Crystal	Symmetry	Functional	C11 [GPa]	C12 [GPa]	C13 [GPa]	C33 [GPa]	C44 [GPa]	C66 [GPa]
AgIn3Zr12	No. 123	r²SCAN	142	78.5	78.4	143	58.3	60.7
Ba2Zn	No. 139	r²SCAN+rVV10	35.7	8.5	7.7	24.4	6.8	12.2